Calculated properties

ωB97M-V/SMD//B3LYP-D4 gives the reaction of Zr(OH)3-NHZr(OH)3 (a model cluster for the oxidized zirconium nitride surface) with H2O2 in water that breaks the Zr–N bond without O–O cleavage (3 further explicit waters, etchant at 1 mol/L, a path on which the metal first binds the new group) (remark: this method missed its lab check; includes the metal's uptake of water; the metal may hold too few waters; forms with a further bridge, which can be much lower, were left out) a G_rel of the 1st TS (forming Zr–O bond, 25 °C, zero at separated reactants) of -125.6 kJ mol⁻¹, a TS2 free energy referenced to the free reactants (H-transfer step, T = 25 °C) of -127.0 kJ mol⁻¹ and a ΔG(separated reactants → Int3, 25 °C) with the bond unbroken and a new metal-bound group other than H₂O of -176.7 kJ mol⁻¹.

HSE06 ΔSCF on r2SCAN geometries predicts that the O atom (of those within 4 Å) whose 1s level changes most at interstitial H (charge -1) in amorphous In-Ga-Zn oxide (In:Ga:Zn = 1:1:4) (remark: not checked against measurements; a learned potential made the glass; without the cell's charged background, about 0.2 eV higher per unit of positive charge; some sites include a lasting rearrangement of the glass; most sites probably have a lower form) has a mean O 1s core-level binding-energy shift over 24 sites (relative to the O mean in the defect-free film) of -0.39 eV, an Eb(O 1s, lowest of 24 sites) − Eb(O 1s, defect-free film mean) of -1.24 eV, a ΔBE(O 1s) relative to the O mean in the defect-free film (max of 24 sites) of 0.86 eV, a ΔEB(O 1s) averaged over the 3 sites with a first coordination shell of 1 Ga and 3 Zn, measured from the mean O value in the film without defects of 0.10 eV and a ΔEB(O 1s) relative to the O average in the defect-free film (mean of the 3 sites coordinated to 1 In, 1 Ga and 1 Zn) of -0.19 eV.

r2SCAN molecular dynamics gives a knocked-on gallium atom in GaN (gallium mononitride) [P63mc] (wurtzite structure, bonded to 4 N, 192-atom cell at 0 K, kicked about 3° off [10-10], 59° from pointing at a bonded neighbour, on a line that passes 0.6 Å from the N atom 3.7 Å ahead, one trajectory after a recoil of 51.4 eV) a primary knock-on atom (PKA) kinetic energy Ek at a simulation time of 651.57 fs of 0.13 eV.

DFT-r2SCAN predicts that an O atom (bonded to 3 Ga; 3.90 Å from the defect) at interstitial H (charge -1; as a hydroxyl; nearest metals Ga at 2.4 Å, In at 2.7 Å, Ga at 2.8 Å, Ga at 3.1 Å and Ga at 3.2 Å) in a-InGaO (In:Ga = 1:2) (remark: not checked against measurements; a learned potential made the glass; metals trap two of the electrons, and in HSE06 such forms are almost never as stable as charge +1; includes a lasting rearrangement of the glass; without the cell's charged background, about 0.2 eV higher per unit of positive charge; with the core hole its sign may differ) has an initial-state ΔBE(O 1s) vs. the O mean in the defect-free film of -0.20 eV and an O 1s binding energy shift without final-state effects, relative to the same atom in the absence of the defect of -0.07 eV.

a mean-field microkinetic model on optB88-vdW//rev-vdW-DF2 (worse than guessing on published processes) gives thermal ALD of Cu on the (111) surface of Cu with an Cu(P(CH3)3)(acac) pulse then a H2 pulse (doses: 10 Pa for 2 s then 100 Pa for 10 s, with 5 s purges, acac: acetylacetonate) (remark: this model missed its lab check; the model has no sink for the precursor's carbon, so any that stays limits growth; unlimited, CVD-like growth from an endless supply of gas) a net growth per cycle of copper at a deposition temperature of 100 °C of 58000 atoms/nm², a net growth per cycle of copper at a deposition temperature of 200 °C of 720 atoms/nm² and a net growth per cycle of copper at a deposition temperature of 300 °C of 2000 atoms/nm².

DFT-r2SCAN gives a Zn atom (bonded to 4 O; 3.76 Å from the defect) at an O vacancy holding one H (charge +1; as H on metal; the missing O was bonded to 2 Ga and 2 Zn; nearest metals Zn at 1.8 Å, Ga at 1.9 Å, Ga at 2.4 Å, Zn at 2.4 Å and Ga at 3.5 Å) in amorphous In-Ga-Zn-O (In:Ga:Zn = 1:3:6) (remark: not checked against measurements; a learned potential made the glass; without the cell's charged background, about 0.2 eV higher per unit of positive charge; with the core hole its sign may differ) an initial-state ΔBE(Zn 1s) vs. the Zn mean in the defect-free film of -0.08 eV and a Zn 1s binding energy shift without final-state effects, relative to the same atom in the absence of the defect of 0.18 eV.

DFT-HSE06 predicts that substitutional Bi neighboring substitutional B in c-elemental silicon (in its lowest form at each charge) has a change in defect formation energy at -1.5% volumetric strain under hydrostatic deformation, charge state 0 of -18 meV, a change in defect formation energy at +1.5% volumetric strain under hydrostatic deformation, charge state 0 of 16 meV, a formation energy relative to the unstrained crystal at -2% biaxial strain in the (001) plane, most stable orientation, defect charge 0 of -33 meV, a formation energy relative to the unstrained crystal at +2% biaxial strain in the (001) plane, most stable orientation, defect charge 0 of 24 meV, a strain-induced shift in formation energy for the lowest-energy defect orientation, uniaxial stress along [110], -1% strain, q = 0 of -15 meV and a strain-induced shift in formation energy for the lowest-energy defect orientation, uniaxial stress along [110], +1% strain, q = 0 of -2 meV.

r2SCAN+rVV10 gives a short-circuited TiN(111)/Al0.67Sc0.33N(0001)/TiN(111) capacitor with a wurtzite film and Ti-terminated electrodes (8 cation planes thick, ordered alloy with zigzag chains of the rarer cation, rock-salt TiN strained to fit the film, abrupt single-domain model, with Al in place of all the outermost cations at its top interface, polarized toward the top interface, at the interface that the polarization points toward) (remark: not checked against measurements; the electrode is strained by up to 5.6%) an interfacial separation (outermost film cations to first electrode plane) of 2.60 Å, an electrode rumpling (first atomic layer) of 0.06 Å, a QTAIM charge per unit area on the closer half of the electrode of 0.60 e/nm², an average Bader charge per N atom in the film's outermost N layer of -2.34 e and a maximum height of the film's N atoms above its outermost cation plane of -0.50 Å.

r2SCAN+rVV10 with HSE06 band edges gives Ag at an interstitial site in rock-salt lead monoselenide [Fm-3m] (with the pure elements as reservoirs) (remark: a lower state may be missing; not checked against measurements) a midgap formation energy of 1.08 eV and an equilibrium charge state for a mid-gap Fermi level of 1 e.

harmonic transition-state theory on RPBE//rev-vdW-DF2 predicts that the reaction Al(C2H5)2(EtCp)* → Al(C2H5)2* + (EtCp)* on Al/Ru-terminated RuAl(110) has a log10 kb (s⁻¹ per site, unit coverages) at 300 °C of 5.3 and a common logarithm of the reaction probability per molecule striking the surface from the gas at 300 °C of -3.0.

DFT-HSE06 gives a substitutional Ti impurity at the Hf site in HfO2 (hafnium dioxide) [Pca21] (charge -2, spin 1, about C1 symmetry, nucleus: Hf with 7 O at 2.06 to 2.23 Å, 3.38 Å from the atom with the most spin) (remark: hardly checked against measurements for such a metal; the electron may be partly the host's own; the isotropic part lacks core polarization) a principal component of A(¹⁷⁷Hf) with the smallest absolute value of 3.21 MHz, a ¹⁷⁷Hf HFC principal value Aii (second largest in magnitude) of 3.44 MHz and a principal component of A(¹⁷⁷Hf) with the largest absolute value of 3.66 MHz.

rev-vdW-DF2//r2SCAN+rVV10 gives the reaction Fe(hfac)* → Fe(hfac)(g) at the added Fe atom (originally bonded to 4 Fe) on Fe(110) with a single adatom (1.44 nm² cell) (remark: not checked against measurements; another spin state is close in energy) an energy cost of releasing the etch product from the surface into the gas phase of 4.52 eV.

RPBE//rev-vdW-DF2 predicts that the reaction Ir(CH2CHCHCH2)(Cp)* → Ir(CH2CHCCH2)(Cp)* + H* on Ir(111) precovered with 5.6 NH per nm² (1.61 nm² cell) (remark: the layer has a lower arrangement that the search missed; counts from the reactant's rearranged layer; the top may be too high, as its layer is in a higher form than the reactant's; the search may have missed a lower arrangement of the layer; any barrier to entering the layer is left out) has an ETS relative to the gas-phase reactant of 1.80 eV.

r2SCAN+rVV10 gives HBr on hydroxyl-covered α-Al2O3 (0001) with μ1-OH and bridging OH densities of 5.1 and 5.1 nm⁻², respectively (coverage 0.73 per nm², intact) (remark: at best metastable, as a reacted form is lower in r2SCAN+rVV10) a q_ads (Bader, net) of 0.01 e and a shift in the local vacuum level above the surface upon adsorption of -0.05 eV.

DFT-r2SCAN predicts that Mo-for-Si substitution at the Si-terminated CoSi2(111)/N-terminated TaN(0001) (WC-type) CSL interface (substituting on the most compressed Si site, one solute atom per 0.86 nm², matched at 7:12 surface cells, rotated by 10.9°, TaN strained by -2.2% and -2.2%) (remark: not checked against measurements; an idealized interface, with no sites tried inside the TaN; a lower structure may exist; the clean interface may be only metastable) has an energy change on moving the solute from a substitutional site in bulk CoSi2 to the segregation site of -0.63 eV.

ωB97M-V/C-PCM//B3LYP-D4 predicts that the wet-etch step in which aqueous H2O2 breaks the Sc-O bond of the Sc2O3 cluster model ScF2(H2O)-OSc(OH)2(H2O) while keeping its own O-O bond (3 further explicit waters, etchant at 1 mol/L, a path on which the metal first binds the new group) (remark: this method missed its lab check; in ωB97M-V/SMD it lies below a neighboring minimum, so is no barrier from that side; includes the metal's uptake of water; the metal may hold too few waters; forms with a further bridge, which can be much lower, were left out) has a TS2 free energy referenced to the free reactants (H-transfer step, T = 25 °C) of -120.7 kJ mol⁻¹ and a Gibbs free energy of TS3 (H transfer) relative to the separated reactants at 25 °C of -125.6 kJ mol⁻¹.

DFT-r2SCAN gives a Zn atom (bonded to 4 O; 3.65 Å from the defect) at an O vacancy holding one H (charge +1; as H on metal; the missing O was bonded to 1 In and 2 Zn; nearest metals Zn at 1.8 Å, In at 2.1 Å, Zn at 2.4 Å, Zn at 3.4 Å and Zn at 3.5 Å) in a-InZnO (In:Zn = 1:1) (remark: not checked against measurements; a learned potential made the glass; the structure isn't a minimum in HSE06; without the cell's charged background, about 0.2 eV higher per unit of positive charge; with the core hole its sign may differ) an initial-state ΔBE(Zn 1s) vs. the Zn mean in the defect-free film of 0.12 eV and a Zn 1s binding energy shift without final-state effects, relative to the same atom in the absence of the defect of 0.00 eV.

HSE06 on r2SCAN geometries gives an H atom (neighbours Ga at 1.63 Å (which has 4 O), In at 1.84 Å (4 O); nearest O at 2.34 and 2.35 Å) at an O vacancy with one H 3.1 Å away (charge 0; as H on metal; the missing O was bonded to 2 In and 2 Ga; the metals nearest to the vacant site are Zn at 2.2 Å, In at 2.2 Å, In at 2.3 Å, In at 2.5 Å and Ga at 3.6 Å) in amorphous In-Ga-Zn-O (In:Ga:Zn = 3:2:1) (remark: not checked against measurements; a learned potential made the glass; it may ionize in a larger cell; this form is never the stable one in HSE06) an isotropic hyperfine coupling a_iso(¹H) of 25.6 MHz, a ¹H hyperfine interaction along the principal axis of weakest coupling of 24.3 MHz, a principal ¹H hyperfine coupling constant of intermediate magnitude of 24.9 MHz and a largest-magnitude principal value of the ¹H hyperfine tensor of 27.4 MHz.

DFT-HSE06 gives interstitial O near the interface of amorphous Al2O3 on bixbyite In2O3(001) (2.7 Å into the amorphous Al2O3 from interface 2, bonded to 1 Al + 1 In + 1 O at charge +2, bonded to 2 Al + 2 In at charge -2) (remark: one site in one model; includes a wider rearrangement of the stack; the defect moves or rebonds away from this site; not converged with the cell's size; its depth differs with its charge; this method missed its lab check) an effective U for charge state -1 of -0.10 eV.

DFT-HSE06 gives near-interface H interstitial in Al2O3/Ge(001) (5.8 Å into the amorphous Al2O3 from interface 2, the lower (001) face of Ge against Al2O3, bonded to 1 O at charge +1, bonded to 2 Al at charge -1, Fermi level at the VBM of Ge, against H2 molecules) (remark: one site in one model; its depth differs with its charge; not checked against measurements) a formation energy (q = -1) of 2.26 eV.

r2SCAN-D4/SMD//B3LYP-D4 predicts that Y–O bond cleavage in Y(OH)F(H2O)-OY(OH)2(H2O) (a cluster model of Y2O3) by HF in aqueous solution (3 further explicit waters, etchant at 1 mol/L, a path on which the metal first binds the new group) (remark: this method missed its lab check; the metal has fewer neighbors than in many solids, so may react far more easily than its film; the metal may hold too few waters; ωB97M-V's barriers on metals are below measured ones; forms with a further bridge, which can be much lower, were left out) has a ΔG‡ at 25 °C (maximum rise in G from the reactants or any prior minimum) of 29.3 kJ mol⁻¹ and a log₁₀(k_TST/s⁻¹) per bond (25 °C, [etchant] = 1 M) of 7.7.

r2SCAN+rVV10 predicts that the reaction Si-O + HBr → Si-Br + H-O of one molecule with one Si-O bond in MgSiO3 glass (at one 1.61 Å bond picked as typical, with the attacked Si bonded to 4 O, and the leaving O to 1 Si and 2 Mg at angles of 112° and 125° to the bond, before the molecule comes) (remark: a learned potential made the glass) has a Bader charge on Si at the site of attack of 3.22 e and a Bader charge q(O) of the leaving atom of -1.63 e.

RPBE//r2SCAN+rVV10 predicts that the reaction Hf* + 4 F* + 4 HBr(g) → Hf vacancy + HfBr4(g) + 4 HF(g) at a top Hf atom (originally bonded to 6 F) on glassy HfOF2 (1.39 nm² cell) (remark: r2SCAN+rVV10 missed its lab check on which materials etch; one site of one small amorphous model) has an overall reaction energy, normalised to the number of atoms removed of 1.70 eV.

optB86b-vdW on r2SCAN geometries gives Ir dissolved in Ru2Al3 [I4/mmm] (rich limits set by the pure elements or spontaneous vacancies, ignoring other compounds) (remark: the same calculation in r2SCAN missed its lab check) a Q (V_Ru mechanism, equilibrium, Ru-rich, from the most stable site) of 5.65 eV and a Q (V_Ru mechanism, equilibrium, Al-rich, from the most stable site) of 3.98 eV.